| Formula | Symmetry | System | Method | Remark | EA [eV] | measured |
|---|---|---|---|---|---|---|
| CdHgZnS3 | P3m1 | (11-20) surface, 6.1 Å film | GGA-PBE | - | 4.3 | - |
| Sb4Se3Te3 | #12 | free-standing 2D crystal, 2 layers | PBE+D3(BJ) | - | 4.6 | - |
| WZ AlAs | - | (11-20) surface, 8.0 Å film | GGA-PBE | - | 3.7 | AlAs (F-43m): electron affinity 3.5 eV (300 K) |
| B1 MgO | - | (1 1 0) surface, 6.0 Å film | GGA-PBE | - | 2.8 | MgO (Fm-3m): electron affinity 0.85 eV |
| ZrNBr | Pmmn | sheet, 2 layers | r²SCAN+D3(BJ) | - | 4.5 | - |
| ZnSnO3 | - | film with its surfaces parallel to the (001) planes, about 12 Å thick | r²SCAN | - | 5.9 | - |
| BiSb3Se3Te3 | Cm | sheet, 2 layers | PBE+D3(BJ) | doubtful | 4.9 | - |
| Sn4Se5S3 | Cm | sheet, 3 layers | PBE+D3(BJ) | doubtful | 5.2 | - |
| Ga8Se5S3 | - | sheet | PBEsol+D3(BJ) | - | 3.7 | - |
| Sr2PdO3 | #71 | (0 0 1) surface, 12.7 Å film | r²SCAN | - | 2.3 | - |
| Cd2ZnSe3 | I-4m2 | (100) surface, 6.4 Å film | GGA-PBEsol | - | 4.2 | - |
| MgZn3O4 | #160 | (11-20) surface, 8.1 Å film | PBE+D3(BJ) | - | 4.1 | - |
| InGaP2 | #31 | (1 0 0) surface, 4.0 Å film | GGA-PBE | - | 3.7 | - |
| lautite (CuAsS) | Pnma | (100) surface, 11.3 Å film | r²SCAN | - | 4.1 | - |
| In5P4As | #119 | (1 0 0) surface, 6.4 Å film | revPBE+D3(BJ) | - | 4.4 | - |
| chalcopyrite MgSiN2 | - | (1 1 0) surface, 4.9 Å film | HSE06@PBE | - | 2.7 | - |